We ran a mean-field microkinetic model on rev-vdW-DF2 (worse than guessing on published processes) on thermal ALD of TiSi2 on Si-terminated C49-TiSi2(021) (axes a < c < b) from Ti(N(CH3)2)4, then Si2Cl6, then H2 (doses: 10 Pa for 2 s then 100 Pa for 10 s then 100 Pa for 10 s, with 5 s purges) (remark: this model missed its lab check; the model has no sink for the precursor's carbon, so any that stays limits growth; no growth of TiSi2, with solid TiN favoured; that may be false, as this functional puts deposition too far uphill) and found that its net per-cycle Si growth at 400 °C is 0.00 atoms/nm² and its net per-cycle Ti growth at 400 °C is 0.00 atoms/nm².